{"formula": "orthorhombic ZrLu2O5", "sg": "Cmcm", "case": "K_i", "xc": "r2SCAN meta-GGA", "binding energy E_b of one inserted K atom [eV]": -1.83, "voltage for inserting one potassium atom [V]": -1.83, "excess volume of the cell with one added K atom over the pristine cell [Å3]": 9.1, "change in the cell's net magnetic moment due to a single potassium interstitial [Bohr magnetons]": 1}
{"formula": "MgAl6O10", "sg": "Cm", "case": "interstitial K", "xc": "r2SCAN meta-GGA", "remark": "may include the filling of a band", "binding energy E_b of one inserted K atom [eV]": -5.25, "voltage for inserting one potassium atom [V]": -5.25}
{"formula": "orthorhombic MgSiN2", "case": "K_i", "xc": "r2SCAN meta-GGA", "remark": "may include the filling of a band", "binding energy E_b of one inserted K atom [eV]": -8.86, "voltage for inserting one potassium atom [V]": -8.86}